(010)-oriented orthorhombic TaRhP surface (space group Pnma, No. 62), 5.6 Å slab by rev-vdW-DF2 -> work function Φ 4.91 eV